Relaxed structures from a DFT study of Ba on Ga's site in Ga3AlAs4 (P-43m)

They can include metastable forms and reference structures, such as a clean host or a free molecule. Learned potentials proposed many of the starting structures, and made any amorphous part.

A periodic cell (Al6As24BaGa17, charge +2, net moment 1 μB), relaxed in DD-RSH-CAM:
48
Lattice="-5.6712 -5.6712 5.6712 -5.6712 5.6712 5.6712 -5.6712 0 -11.3425" pbc="T T T"
Ga -8.492 -0.076 -8.499
As -7.067 1.305 -7.141
As -9.91 4.17 -7.052
Ga -8.582 -3.024 -5.68
Al -5.776 -0.113 -5.701
Ga -8.502 2.622 -5.71
Al -11.309 5.624 -5.668
As -7.177 -1.52 -4.267
As -10.041 -4.281 -4.22
As -4.365 1.234 -4.197
As -9.936 1.294 -4.151
Ga -5.732 -2.754 -2.757
Ga -2.857 -0.107 -2.818
Ga -8.26 0.069 -2.773
Ga -11.347 2.815 -2.842
Ba -11.219 -1.911 -2.568
As -12.666 1.319 -1.419
As -6.959 1.584 -1.434
As -9.941 4.241 -1.444
As -4.281 -1.421 -1.343
As -9.106 -1.065 -0.579
Ga -8.544 -3.356 -0.04
Al -5.634 0.105 -0.041
Ga -8.508 2.874 -0.034
Al -11.276 0.109 0.246
As -7.314 -1.218 1.189
As -12.78 -1.484 1.294
As -7.085 4.249 1.393
As -4.244 1.381 1.461
As -9.917 1.599 1.531
Ga -11.298 -2.75 2.721
Ga -14.24 -0.071 2.705
Ga -5.744 -2.943 2.805
Ga -5.646 2.872 2.785
Ga -8.528 0.121 2.877
As -12.69 1.24 4.14
As -7.112 -4.343 4.228
As -4.306 -1.505 4.189
As -9.896 -1.416 4.179
As -7.042 1.478 4.235
Ga -8.6 -2.974 5.568
Al -11.319 -0.087 5.641
Al -5.611 0.028 5.569
Ga -8.494 2.829 5.681
As -7.522 -1.072 6.628
As -9.977 1.415 7.028
As -7.079 4.22 7.073
Ga -8.623 0.037 8.563

A periodic cell (Al6As24BaGa17, net moment 1 μB), relaxed in DD-RSH-CAM:
48
Lattice="-5.6712 -5.6712 5.6712 -5.6712 5.6712 5.6712 -5.6712 0 -11.3425" pbc="T T T"
As -9.948 -1.52 -7.064
As -7.489 0.87 -6.553
Al -11.221 0.117 -5.78
Ga -8.492 -2.897 -5.592
Al -5.553 -0.127 -5.547
Ga -8.579 2.824 -5.538
As -12.683 4.265 -4.276
As -9.916 -4.274 -4.203
As -7.047 -1.485 -4.169
As -9.957 1.404 -4.14
Ga -5.672 2.818 -2.894
Ba -12.25 -2.786 -2.821
Ga -8.453 -0.025 -2.772
Ga -2.807 -0.017 -2.836
Ga -11.369 2.844 -2.772
As -15.527 -1.449 -1.47
As -9.881 -1.415 -1.413
As -4.218 -1.418 -1.402
As -12.729 1.401 -1.367
As -7.014 1.421 -1.405
As -9.876 4.24 -1.425
Ga -8.482 -2.796 -0.017
Al -16.875 -0.002 0.003
Al -11.223 0 -0.001
Al -5.603 0.012 0.009
Ga -8.468 2.822 -0.011
As -9.866 -4.25 1.419
As -12.706 -1.414 1.374
As -7.066 -1.371 1.404
As -4.168 1.432 1.427
As -9.906 1.46 1.44
As -7.059 4.289 1.365
Ga -5.64 2.892 2.749
Ga -5.747 -2.817 2.837
Ga -2.876 -0.15 2.833
Ga -14.145 -0.009 2.798
Ga -8.471 0.039 2.815
Ga -11.327 2.795 2.916
As -9.959 -1.395 4.158
As -7.018 1.498 4.172
As -7.04 -4.308 4.267
As -12.755 1.383 4.284
Ga -8.553 -2.841 5.521
Al -11.303 0.013 5.653
Ga -8.446 2.849 5.66
As -7.521 -0.851 6.523
As -9.977 1.517 7.068
Ga -8.575 0.161 8.508

A periodic cell (Al6As24BaGa17, charge -1), relaxed in DD-RSH-CAM with forces of up to 0.15 eV/Å left:
48
Lattice="-5.6712 -5.6712 5.6712 -5.6712 5.6712 5.6712 -5.6712 0 -11.3425" pbc="T T T"
Ga -8.492 -0.083 -8.406
As -9.868 4.175 -7.127
As -9.938 -1.485 -6.984
As -7.08 1.262 -6.995
Ga -8.496 2.704 -5.667
Al -11.242 5.592 -5.681
Ga -8.455 -2.945 -5.619
Al -5.657 -0.08 -5.625
As -9.82 -4.426 -4.281
As -4.212 1.354 -4.261
As -7.074 -1.462 -4.196
As -9.938 1.365 -4.198
As -12.731 4.256 -4.244
Ba -11.67 -2.331 -3.187
Ga -5.652 -2.816 -2.764
Ga -8.444 -0.006 -2.756
Ga -2.79 -0.021 -2.821
Ga -11.324 2.829 -2.831
As -4.216 -1.402 -1.373
As -12.684 1.382 -1.411
As -6.999 1.439 -1.417
As -9.899 4.232 -1.409
As -9.735 -1.318 -1.196
Al -5.634 0.007 0.026
Ga -8.474 2.817 -0.014
Ga -8.421 -2.871 0.064
Al -11.262 0.015 0.069
As -7.056 4.3 1.345
As -12.736 -1.479 1.355
As -7.07 -1.373 1.458
As -4.188 1.367 1.451
As -9.919 1.483 1.468
Ga -11.323 -2.86 2.744
Ga -5.626 2.895 2.714
Ga -14.102 -0.08 2.833
Ga -8.502 0.039 2.849
Ga -5.72 -2.769 2.902
As -7.034 1.541 4.145
As -9.967 -1.447 4.156
As -7.028 -4.304 4.292
As -12.719 1.386 4.266
Ga -8.568 -2.886 5.582
Al -5.677 0.113 5.577
Al -11.262 0.017 5.651
Ga -8.473 2.827 5.691
As -7.807 -0.712 6.374
As -10.005 1.529 7.132
Ga -8.588 0.107 8.535

A periodic cell (Al6As24BaGa17, charge +3), relaxed in DD-RSH-CAM with forces of up to 0.17 eV/Å left:
48
Lattice="-5.6712 -5.6712 5.6712 -5.6712 5.6712 5.6712 -5.6712 0 -11.3425" pbc="T T T"
Ga -8.462 -0.097 -8.406
As -6.991 1.356 -7.16
As -9.825 4.164 -7.042
Ga -8.568 -3.073 -5.667
Al -5.764 -0.094 -5.696
Ga -8.437 2.596 -5.676
Al -11.25 5.581 -5.644
As -7.181 -1.509 -4.295
As -10.016 -4.31 -4.186
As -4.302 1.233 -4.189
As -9.989 1.283 -4.185
As -12.748 4.234 -4.243
Ga -5.736 -2.735 -2.784
Ba -11.341 -1.816 -2.834
Ga -2.834 -0.157 -2.836
Ga -8.284 0.075 -2.808
Ga -11.338 2.822 -2.836
As -12.689 1.281 -1.489
As -4.283 -1.42 -1.361
As -6.965 1.557 -1.396
As -9.931 4.237 -1.427
As -9.187 -1.085 -0.675
Ga -8.551 -3.343 -0.086
Al -5.678 0.029 -0.034
Ga -8.51 2.871 -0.021
Al -11.295 0.08 0.183
As -7.411 -1.239 1.156
As -12.7 -1.491 1.386
As -7.055 4.248 1.363
As -9.964 1.591 1.489
As -4.335 1.248 1.558
Ga -14.218 -0.092 2.736
Ga -11.234 -2.84 2.799
Ga -8.504 0.209 2.834
Ga -5.596 2.938 2.784
Ga -5.763 -2.851 2.878
As -12.676 1.256 4.115
As -7.041 -4.435 4.191
As -7.046 1.594 4.177
As -4.31 -1.492 4.287
As -9.605 -1.239 4.51
Al -5.72 0.081 5.488
Al -11.337 0.028 5.704
Ga -8.498 2.872 5.689
Ga -8.463 -3.344 5.763
As -7.829 -1.086 6.349
As -10.04 1.552 7.063
Ga -8.725 0.074 8.482

A periodic cell (Al6As24BaGa17, charge +1), relaxed in HSE06:
48
Lattice="-5.6712 -5.6712 5.6712 -5.6712 5.6712 5.6712 -5.6712 0 -11.3425" pbc="T T T"
As -9.935 -1.524 -7.067
As -7.436 0.885 -6.561
Al -11.19 0.129 -5.795
Ga -8.498 -2.912 -5.59
Al -5.505 -0.145 -5.523
Ga -8.567 2.833 -5.51
As -12.678 4.256 -4.275
As -9.922 -4.264 -4.191
As -7.079 -1.47 -4.18
As -9.944 1.396 -4.133
Ga -5.675 2.8 -2.878
Ba -12.347 -2.811 -2.846
Ga -2.794 -0.011 -2.834
Ga -11.361 2.851 -2.771
Ga -8.47 -0.04 -2.742
As -15.517 -1.453 -1.461
As -9.923 -1.446 -1.432
As -4.217 -1.406 -1.417
As -12.725 1.408 -1.377
As -7.025 1.417 -1.397
As -9.86 4.231 -1.426
Ga -8.494 -2.791 -0.033
Al -16.871 0.008 0.01
Al -11.228 -0.011 -0.006
Al -5.606 0.008 0.007
Ga -8.459 2.821 -0.003
As -9.852 -4.239 1.433
As -12.699 -1.416 1.401
As -7.074 -1.374 1.394
As -4.16 1.438 1.433
As -9.909 1.461 1.425
As -7.052 4.277 1.385
Ga -5.748 -2.809 2.819
Ga -2.872 -0.168 2.827
Ga -14.147 0.003 2.803
Ga -8.484 0.035 2.791
Ga -5.636 2.879 2.771
Ga -11.322 2.803 2.897
As -9.961 -1.38 4.157
As -7.051 1.479 4.185
As -7.028 -4.292 4.259
As -12.756 1.401 4.272
Ga -8.563 -2.841 5.493
Al -11.319 0.018 5.653
Ga -8.457 2.87 5.656
As -7.486 -0.862 6.536
As -9.969 1.52 7.057
Ga -8.586 0.185 8.517

A periodic cell (Al6As24BaGa17, charge +1), relaxed in DD-RSH-CAM:
48
Lattice="-5.6712 -5.6712 5.6712 -5.6712 5.6712 5.6712 -5.6712 0 -11.3425" pbc="T T T"
As -9.935 -1.523 -7.06
As -7.445 0.875 -6.552
Al -11.195 0.133 -5.798
Ga -8.497 -2.915 -5.586
Al -5.505 -0.147 -5.523
Ga -8.566 2.841 -5.511
As -12.669 4.261 -4.283
As -9.934 -4.258 -4.183
As -7.075 -1.468 -4.182
As -9.944 1.393 -4.137
Ga -5.67 2.804 -2.877
Ba -12.339 -2.81 -2.843
Ga -2.794 -0.01 -2.831
Ga -11.363 2.849 -2.775
Ga -8.471 -0.042 -2.743
As -15.519 -1.462 -1.465
As -9.932 -1.453 -1.441
As -4.221 -1.402 -1.411
As -12.722 1.403 -1.371
As -7.019 1.414 -1.398
As -9.864 4.235 -1.431
Ga -8.497 -2.79 -0.034
Al -16.861 0.005 0.006
Al -11.223 -0.01 -0.009
Al -5.602 0.014 0.013
Ga -8.463 2.819 -0.01
As -9.853 -4.241 1.43
As -12.692 -1.408 1.396
As -7.071 -1.372 1.391
As -4.157 1.438 1.437
As -9.914 1.463 1.426
As -7.059 4.28 1.379
Ga -5.746 -2.809 2.823
Ga -2.869 -0.17 2.82
Ga -14.147 0.004 2.8
Ga -8.484 0.037 2.792
Ga -5.641 2.88 2.761
Ga -11.323 2.805 2.904
As -9.96 -1.376 4.164
As -7.049 1.483 4.186
As -7.019 -4.3 4.266
As -12.758 1.399 4.275
Ga -8.56 -2.851 5.496
Al -11.323 0.018 5.654
Ga -8.457 2.871 5.658
As -7.494 -0.856 6.532
As -9.972 1.516 7.055
Ga -8.587 0.179 8.525
